{"compound": "TiSiGe", "space_group": "No. 13", "system": "(001)-oriented surface, film thickness 8.4 Å", "method": "DFT-PBEsol", "specific surface energy [J/m2]": 2.13}
{"compound": "SnGe", "space_group": "Imm2", "system": "In substituting for Sn (site 1 of 5), 10% In", "method": "DFT-r2SCAN", "lattice constant a [angstrom]": 4.269, "unit-cell parameter b [angstrom]": 4.325, "c lattice constant [angstrom]": 31.18, "average distance from the impurity site to the 4 nearest atoms [angstrom]": 2.709, "ΔV/V (per-atom volumes) [%]": -0.316}
{"compound": "Cs4Li2InGaCl12", "space_group": "No. 139", "method": "PW91", "remark": "doubtful: it includes the strain energy of another functional's geometry", "E_f [eV per atom]": -1.89}
{"compound": "TiMoC", "space_group": "P3m1", "system": "(11-20) surface, 6.0 Å film", "method": "DFT-PBEsol", "specific surface energy [J/m2]": 3.34}
{"compound": "TiVSi4", "space_group": "Amm2", "system": "(010) surface, 3.5 Å film", "method": "DFT-PBE", "workfunction [eV]": 4.56}
{"compound": "β-Li5AlO4", "system": "(010)-oriented surface, film thickness 6.4 Å", "method": "DFT-r2SCAN", "CBM depth below vacuum [eV]": 1.40}
{"compound": "Ta2PdSe6", "space_group": "No. 12", "system": "two-dimensional (2D) nanosheet, 1 monolayer", "method": "DFT (LDA)", "D(E) averaged from about 0.2 eV below to about 0.2 eV above EF [states/eV per atom]": 0.141}
{"compound": "shandite Co3Sn2S2", "system": "neutral Sn-on-Co antisite (Sn(Co)), 28 atoms per supercell, pure elements as reference", "method": "PET-OMat-S (machine-learned potential)", "formation energy [eV]": 3.35}
{"compound": "CsRbSnI6", "space_group": "No. 216", "method": "PBEsol+D3(BJ)", "incompressibility [GPa]": 24}
{"compound": "CO2", "space_group": "No. 152", "method": "PBE0@PBE", "calculated minimum vertical band gap [eV]": 9.572}
{"compound": "CdZnSe2", "space_group": "R3m", "system": "(11-20) surface, 6.1 Å film", "method": "DFT (LDA)", "CBM depth below vacuum [eV]": 4.23}
{"compound": "TaRu2Al", "space_group": "No. 123", "system": "(110)-oriented surface, film thickness 4.4 Å", "method": "DFT-PBE", "D(E) averaged from about 0.2 eV below to about 0.2 eV above EF [states/eV per atom]": 1.021}
{"compound": "dhcp Al", "system": "(0001)-oriented surface, film thickness 11.6 Å", "measured": "Al (fcc, Fm-3m): mean surface energy 1.1 J/m²", "method": "DFT-r2SCAN", "specific surface energy [J/m2]": 0.94}
{"compound": "rocksalt ZrC", "system": "O-for-C substitution (O(C)), substitution level 1/16", "method": "rVV10", "remark": "doubtful: it includes the strain energy of another functional's geometry", "energy of substitution [eV]": -4.72}
{"compound": "Hg3O2Cl2", "space_group": "No. 14", "system": "(010)-oriented surface, film thickness 10.6 Å", "method": "DFT-r2SCAN", "remark": "doubtful: the cells may differ in a second way, such as a distortion that only some of them made, so their differences needn't come from the stated change", "E_vac − E_VBM [eV]": 7.22}
{"compound": "Nb2W2S5Se3", "space_group": "No. 156", "system": "Bi-for-S substitution (Bi(S)) (site 1 of 5), substitution level 1/15", "method": "PBE+D3(BJ)", "lattice constant a [angstrom]": 3.252, "c lattice constant [angstrom]": 25.06, "average distance from the impurity site to the 3 nearest atoms [angstrom]": 3.099, "ΔV/V (per-atom volumes) [%]": 1.002}